DFT results

At the a mean-field microkinetic model on r²SCAN+rVV10//rev-vdW-DF2 (worse than guessing on published processes) level, thermal ALD of Ir on Ir(211) from Ir(acac)(CO)2, then O3, then H2 (doses: 10 Pa for 2 s then 100 Pa for 10 s then 100 Pa for 10 s, with 5 s purges, acac: acetylacetonate) (remark: this model missed its lab check; every site acts as a step edge in the model; the precursor already loosens a ligand as it lands; the model has no sink for the precursor's carbon, so any that stays limits growth; no sign that the precursor is stable) shows a highest temperature of the ALD window (scanned from 50 to 400 °C) of 400 °C.
At the LAK + Boltzmann transport with a constant relaxation time level, Mg2Hg (Pnma) (r2SCAN structure, axes b < a < c) (remark: the same calculation in r2SCAN missed its lab check on Hall coefficients for a constant mean free path; the mean Hall coefficient's sign depends on the scattering that is assumed) shows an ordinary weak-field Hall coefficient at 295 K (negative if electron-like) (field along a) of 2.10 ×10⁻¹⁰ m³/C, an ordinary weak-field Hall coefficient at 295 K (negative if electron-like) (field along b) of 0.216 ×10⁻¹⁰ m³/C, an ordinary weak-field Hall coefficient at 295 K (negative if electron-like) (field along c) of 2.34 ×10⁻¹⁰ m³/C and an ordinary weak-field Hall coefficient at 295 K (negative if electron-like) (averaged over directions) of 1.55 ×10⁻¹⁰ m³/C.
At the PBE0-D4//rev-vdW-DF2 level, solid Ga2(C4H10N2O2)(iPr)4 (C4H10N2O2 has SMILES CN([O-])CCN(C)[O-]) (molecular solid, P-1, 2 f.u. per primitive cell) (remark: the same calculation in rev-vdW-DF2 missed its lab check on differences between like compounds) shows a static sublimation energy (no vibrations) of 120.3 kJ/mol, a sublimation enthalpy at 298 K (estimated as the static energy minus 2RT) of 115.4 kJ/mol and a D4 dispersion part of the static sublimation energy of 124.2 kJ/mol.
At the r2SCAN level, H at an interstitial site in amorphous In-Ga-Zn oxide (In:Ga:Zn = 4:2:3 at. ratio) (168-atom model no. 5) (remark: a learned potential made the glass; the activation energy is too high, to judge by measurements) shows a long-range migration barrier from the deepest site (charge +1) of 1.55 eV.
At the r2SCAN level, substitutional O (O_Rh) in the off-centre configuration in orthorhombic Rh2 Si1 (Pnma) (Wyckoff 4c site of Rh, shortest interatomic distance 2.39 Å (to Si)) shows a relaxation volume (192-site supercell) of 0.1 Å³, a distance from the defect atom to the nearest Si atom of 1.69 Å, a displacement of the O defect atom from the center of its site of 0.95 Å and a Bader charge of the O defect atom of -1.55 e.
At the HSE06 ΔSCF on r²SCAN+rVV10 geometries level, a C atom (bonded to 3 H and Al; one of 2 alike) of intact adsorbed AlMe2(OiPr) on bare Si(100), with buckled dimers (p(2×2)) (coverage 0.85 per nm²) (remark: its lab check passed, but had no case like this; at best metastable, as a reacted form is lower) shows a core-level C 1s binding energy (from the vacuum level of the adsorbate-free surface, calibrated to one measured line) of 288.26 eV.
At the ωB97M(2)//PBE0-D3(BJ) level, the gas-phase reaction SiI3N(C(CH3)(NCH3))(CH3) → SiIN(C(CH3)(NCH3))(CH3) + I2 (remark: not checked against measurements) shows a reaction enthalpy at 298 K of 247.8 kJ/mol.
According to transition-state theory on r²SCAN+rVV10, the reaction Hf(NMe2)4 → C8H23HfN4* + H* (by C-H scission; Hf(NMe2)4 = tetrakis(dimethylamido)hafnium) at a full inhibitor layer of (dimethylamino)trimethylsilane (bound by SiMe3(NMe2) → SiC5H14N* + ½ H2; 2.0 per nm²), less one molecule per cell, on pristine Co(0001) (A = 1.47 nm², P = 10 Pa) (remark: not checked against measurements; an unconfirmed saddle; assumes that the H is carried off; with estimated vibrations) has a log10 of the net rate per site in s⁻¹, ignoring competing reactions (150 °C) of 0.2, a log10 of the net rate per site in s⁻¹, ignoring competing reactions (250 °C) of -0.9 and a log10 of the net rate per site in s⁻¹, ignoring competing reactions (350 °C) of -1.6.
According to r2SCAN, an In atom (bonded to 6 O at 2.10 to 2.30 Å) in InGaZnO₄ (amorphous, quench rate = 270 K/ps) (pristine structure from quench run 1) (remark: such values missed their lab check, which had only other elements; a learned potential made the glass) has a quadrupole coupling C_Q of ¹¹⁵In of 193 MHz and a field-gradient asymmetry η of 0.69.
At the r2SCAN level, O at an interstitial site in amorphous In-Ga-Zn oxide (In:Ga:Zn = 1:1:4 at. ratio) (averaged over sites, Fermi level at EC, chemical potential from ½O₂) (remark: a learned potential made the glass; not checked against measurements, and a related check on crystals missed) shows a formation energy (charge 0) of 0.74 eV and a formation energy (charge -2) of -0.96 eV.
According to r²SCAN+rVV10, a free-standing (011) slab of monoclinic (P21/c) HfO₂ with 8 cation layers (H₂O adsorbed on both faces, 1 per 37 Å² on each) (remark: not checked against measurements) has a change from the bulk in the spacing between cation layers 1 and 2 (counted from the surface, mean of both faces) of -8.1 %, a change from the bulk in the spacing between cation layers 2 and 3 (counted from the surface, mean of both faces) of 2.8 %, a change from the bulk in the spacing between cation layers 3 and 4 (counted from the surface, mean of both faces) of -1.4 % and a change from the bulk in the spacing between cation layers 4 and 5 (counted from the surface, mean of both faces) of 0.9 %.
At the scalar-relativistic r²SCAN level, an isolated P⁰–Nb⁰ atom pair (lowest state found, V(r)/(Z_1Z_2e²/4πε_0r)) (remark: not checked against measurements) shows a screening function (0.2 Å apart) of 0.253, a screening function (0.25 Å apart) of 0.193, a screening function (0.3 Å apart) of 0.152, a screening function (0.35 Å apart) of 0.123, a screening function (0.4 Å apart) of 0.101 and a screening function (0.45 Å apart) of 0.0820.
According to harmonic transition-state theory on rev-vdW-DF2, the reaction Ti(CH3CH(CH3)O)4* → Ti(CH3CH(CH3)O)3(CH3C(CH3)O)* + H* on N/Ti-terminated TiN(100) (remark: this method missed its lab check on barriers; the barrier may be too low, as DFT didn't follow the whole path) has a log10 of the forward rate constant in s⁻¹ (200 °C) of -4.9, a log10 of the forward rate constant in s⁻¹ (300 °C) of -1.8, a log10 of the forward rate constant in s⁻¹ (400 °C) of 0.4, a log10 of the backward rate constant in s⁻¹ (300 °C, per site at unit coverages) of 9.4 and a log10 of the reaction probability per collision from the gas (300 °C) of 0.0.
According to scalar-relativistic MP2, an isolated Ga⁰–Mo⁰ atom pair (pair energy minus the sum of the isolated-atom energies, lowest state found) (remark: not checked against measurements) has an interaction energy (1.6 Å apart) of 9.947 eV, an interaction energy (1.8 Å apart) of 3.971 eV, an interaction energy (2 Å apart) of 1.158 eV, an interaction energy (2.2 Å apart) of -0.085 eV and an interaction energy (2.4 Å apart) of -0.698 eV.
According to r²SCAN+rVV10, N on O's site in free-standing monolayer SnO has a most stable charge with Fermi level in mid gap of -1 e.
At the optB88-vdW//rev-vdW-DF2 level, CHC(O)CHC* → CCHCO* + CH* on Mo(110) (remark: the same calculation in rev-vdW-DF2 missed its lab check) shows an activation barrier from the adsorbed reactant of 0.68 eV.
According to RPBE//r²SCAN+rVV10, the reaction AsH3(g) → AsH2* + H* (dissociative adsorption; AsH2 goes to the Ge atom and H to the Sn atom) at neighbouring atoms of two dimers in one row (bare Ge and bare Sn) on clean (001) surface of germanium with 2×1 periodicity (2.56 nm² supercell) (remark: r2SCAN+rVV10 missed its lab check on barriers; the adsorbed state is at another site) has an activation barrier (from the adsorbed state) of 0.67 eV.
According to r²SCAN+rVV10, hexafluoroacetylacetone (enol) adsorbed on diamond(100)-(2×1), with one H on each dimer atom (coverage 0.99 per nm², intact) has a shortest nonbonded distance from adsorbate C to surface H of 2.73 Å.
According to B3LYP-D4/C-PCM, the intermediate in the aqueous cleavage of the Si-O bond of Si(OSi(OH)3)2(OH)-OSi(OH)3 (a cluster model of SiO2) by HF2⁻ (3 further explicit waters, etchant at 1 mol/L, associative path; at this point: adduct) has a Si-O distance (bond to the leaving group) of 1.680 Å, a Si-F distance (new bond) of 1.770 Å and an angle between the new bond and the bond to the leaving group of 88 degrees.
According to r2SCAN, N on O's site in amorphous In-Ga-Zn oxide (In:Ga:Zn = 5:1:3) (at an O site originally bonded to Zn at 2.06 Å, In at 2.09 Å, In at 2.12 Å, In at 2.46 Å) (remark: a learned potential made the glass; not checked against measurements, and a related check on crystals missed; one site in one model) has a reaction energy of filling the O vacancy (negative if favourable) (from ½N2, charge 0 when empty and -1 when filled, Fermi level at the conduction band minimum) of 1.11 eV.
According to r²SCAN ΔSCF on r²SCAN+rVV10 geometries, a C atom (in C2H9N2Si; bonded to 3 H and Si; one of 2 alike) of the adsorbed product of the step O-SiMe2(NMe2)* + N2H4 → O-SiMe2(NHNH2)* + HNMe2 (earlier: SiMe2(NMe2)2 binds at O-H and loses NMe2 as HNMe2) on α-cristobalite SiO₂(101) surface with 4.9 single silanol groups per nm² (θ = 0.61 nm⁻²) (remark: not checked against measurements; the product may have lower forms) has a core-level C 1s binding-energy shift (relative to C bonded to 3 H and Si in gaseous SiMe2(NMe2)2) of 0.49 eV, an initial-state part of the C 1s shift (relative to C bonded to 3 H and Si in gaseous SiMe2(NMe2)2) of 0.84 eV and a final-state (screening) part of the C 1s shift (relative to C bonded to 3 H and Si in gaseous SiMe2(NMe2)2) of -0.35 eV.
According to ωB97M-V/SMD//B3LYP-D4 with no outer waters and a literature proton hydration energy, the loss of H⁺ from [MoOF₄(OH)]⁻ to give [MoO₂F₄]²⁻ in aqueous solution (remark: this method missed its lab check; the method's mean absolute error on like measurements is 4.1 log units) has a pKa at 25 °C of -2.7 and a standard Gibbs energy of reaction at 25 °C of -15.5 kJ/mol.
At the B3LYP-D4/C-PCM with no outer waters level, [Zn(C₂H₅O₇P₂)(H₂O)₄]− in water (octahedral, singlet, ligand bound by 2 phosphoryl O, protonated at alcohol O and phosphoryl O; ligand, in any protonation state: 1-hydroxyethane-1,1-diphosphonate) shows a shortest bond length from Zn to the ligand's phosphoryl O of 2.049 Å, a longest bond length from Zn to the ligand's phosphoryl O of 2.095 Å, a shortest bond length from Zn to water of 2.141 Å and a longest bond length from Zn to water of 2.178 Å.
According to harmonic transition-state theory on optB88-vdW//rev-vdW-DF2, Ru(PF₃)₅* → Ru(PF₃)₄* + PF₃* on Ru(0001) precovered with 3.8 N atoms/nm² (supercell area of 1.59 nm²) (remark: the same calculation in rev-vdW-DF2 missed its lab check on clean surfaces' barriers; the barrier may be too high, as the path starts above the reactants' lowest state; further bonds break past the saddle) has a log10 of the forward rate constant in s⁻¹ (200 °C) of 1.6, a log10 of the forward rate constant in s⁻¹ (300 °C) of 3.5, a log10 of the forward rate constant in s⁻¹ (400 °C) of 4.9 and a log10 of the reaction probability per collision from the gas (300 °C, if the layer doesn't block it) of -7.3.